Computed values

the gas-phase reaction SnH2(OMe2) → SnH2 + Me2O was studied in a collision-limit estimate on ωB97M(2)//PBE0-D3(BJ) (remark: not checked against measurements), where its common logarithm of an upper bound on the high-pressure-limit rate constant in s⁻¹ at 200 °C equals 9.3, its common logarithm of an upper bound on the high-pressure-limit rate constant in s⁻¹ at 300 °C equals 10.6 and its common logarithm of an upper bound on the high-pressure-limit rate constant in s⁻¹ at 400 °C equals 11.4.
the gas-phase reaction AlEtCl2 → AlEtCl + Cl was studied in a collision-limit estimate on ωB97M-V//PBE0-D3(BJ) (remark: not checked against measurements), where its common logarithm of an upper bound on the high-pressure-limit rate constant in s⁻¹ at 200 °C equals -38.1, its common logarithm of an upper bound on the high-pressure-limit rate constant in s⁻¹ at 300 °C equals -28.4 and its common logarithm of an upper bound on the high-pressure-limit rate constant in s⁻¹ at 400 °C equals -21.7.
the gas-phase reaction HfF(OMe)3 → HfF(OMe)2 + OMe was studied in a collision-limit estimate on ωB97M-V//PBE0-D3(BJ) (remark: not checked against measurements), where its common logarithm of an upper bound on the high-pressure-limit rate constant in s⁻¹ at 200 °C equals -33.8, its common logarithm of an upper bound on the high-pressure-limit rate constant in s⁻¹ at 300 °C equals -24.3 and its common logarithm of an upper bound on the high-pressure-limit rate constant in s⁻¹ at 400 °C equals -17.7.
the gas-phase reaction Sb(vinyl)Cl2 → SbCl2 + vinyl was studied in a collision-limit estimate on ωB97M(2)//PBE0-D3(BJ) (remark: not checked against measurements), where its common logarithm of an upper bound on the high-pressure-limit rate constant in s⁻¹ at 200 °C equals -12.2, its common logarithm of an upper bound on the high-pressure-limit rate constant in s⁻¹ at 300 °C equals -6.8 and its common logarithm of an upper bound on the high-pressure-limit rate constant in s⁻¹ at 400 °C equals -3.0.
Within a collision-limit estimate on CCSD(T)//PBE0-D3(BJ), the gas-phase reaction YCl3(NH2Me) → YCl3 + MeNH2 (remark: not checked against measurements) is found to have a common logarithm of an upper bound on the high-pressure-limit rate constant in s⁻¹ at 200 °C of 0.2, a common logarithm of an upper bound on the high-pressure-limit rate constant in s⁻¹ at 300 °C of 3.3 and a common logarithm of an upper bound on the high-pressure-limit rate constant in s⁻¹ at 400 °C of 5.4.
Within a collision-limit estimate on ωB97M(2)//PBE0-D3(BJ), the gas-phase reaction Te(vinyl)Cl → TeCl + vinyl (remark: not checked against measurements; spin-orbit coupling is treated only roughly) is found to have a common logarithm of an upper bound on the high-pressure-limit rate constant in s⁻¹ at 200 °C of -10.7, a common logarithm of an upper bound on the high-pressure-limit rate constant in s⁻¹ at 300 °C of -5.7 and a common logarithm of an upper bound on the high-pressure-limit rate constant in s⁻¹ at 400 °C of -2.2.
the gas-phase reaction Co(Me-amd)2 → Co(Me-amd) + Me-amd (Me-amd: N,N'-dimethylacetamidinato) was studied in a collision-limit estimate on r²SCAN-D4//PBE0-D3(BJ) (remark: not checked against measurements; a ground state's spin is unsure), where its common logarithm of an upper bound on the high-pressure-limit rate constant in s⁻¹ at 200 °C equals -22.9, its common logarithm of an upper bound on the high-pressure-limit rate constant in s⁻¹ at 300 °C equals -15.4 and its common logarithm of an upper bound on the high-pressure-limit rate constant in s⁻¹ at 400 °C equals -10.2.
the gas-phase reaction GaMe2(SiCl3) → GaMe2 + SiCl3 was studied in a collision-limit estimate on ωB97M(2)//PBE0-D3(BJ) (remark: not checked against measurements), where its common logarithm of an upper bound on the high-pressure-limit rate constant in s⁻¹ at 200 °C equals -15.7, its common logarithm of an upper bound on the high-pressure-limit rate constant in s⁻¹ at 300 °C equals -9.8 and its common logarithm of an upper bound on the high-pressure-limit rate constant in s⁻¹ at 400 °C equals -5.6.
Within a collision-limit estimate on ωB97M(2)//PBE0-D3(BJ), the gas-phase reaction MoCl3(OH)2 → MoCl3(OH) + OH (remark: not checked against measurements) is found to have a common logarithm of an upper bound on the high-pressure-limit rate constant in s⁻¹ at 200 °C of -13.2, a common logarithm of an upper bound on the high-pressure-limit rate constant in s⁻¹ at 300 °C of -7.7 and a common logarithm of an upper bound on the high-pressure-limit rate constant in s⁻¹ at 400 °C of -3.8.
the gas-phase reaction [ZnHMe]2 → 2 ZnHMe was studied in a collision-limit estimate on CCSD(T)//PBE0-D3(BJ) (remark: not checked against measurements), where its common logarithm of an upper bound on the high-pressure-limit rate constant in s⁻¹ at 200 °C equals 11.7 and its common logarithm of an upper bound on the high-pressure-limit rate constant in s⁻¹ at 300 °C equals 12.6.
the gas-phase reaction [Al(OSiMe3)3]2 → 2 Al(OSiMe3)3 was studied in a collision-limit estimate on ωB97M-V//PBE0-D3(BJ) (remark: not checked against measurements), where its common logarithm of an upper bound on the high-pressure-limit rate constant in s⁻¹ at 200 °C equals -11.1, its common logarithm of an upper bound on the high-pressure-limit rate constant in s⁻¹ at 300 °C equals -5.3 and its common logarithm of an upper bound on the high-pressure-limit rate constant in s⁻¹ at 400 °C equals -1.3.
Within a collision-limit estimate on ωB97M-V//PBE0-D3(BJ), the gas-phase reaction Ru(dmae)3 → Ru(dmae)2 + dmae (dmae: 2-dimethylaminoethoxo) (remark: not checked against measurements; a ground state's spin is unsure) is found to have a common logarithm of an upper bound on the high-pressure-limit rate constant in s⁻¹ at 200 °C of -7.5, a common logarithm of an upper bound on the high-pressure-limit rate constant in s⁻¹ at 300 °C of -2.3 and a common logarithm of an upper bound on the high-pressure-limit rate constant in s⁻¹ at 400 °C of 1.3.